Q: What does r²SCAN give for monoclinic ZrWMoN₂ (#9)?
A: The V/N is 12.2 Å³ per atom.

Task: estimate the HSE06 result for rhombohedral KRhF₆ (#148) (under 10 GPa pressure).
Answer: largest single-site spin moment (m_max) 1.171 μB

Q: What does MGGAC give for tetragonal TiNi₃In₂ (#123)?
A: The DOS near E_F (about ±0.2 eV) is 0.346 states/eV per atom.

Q: What does r²SCAN give for hexagonal BaPtTe (#194)?
A: The V/N is 29.2 Å³ per atom.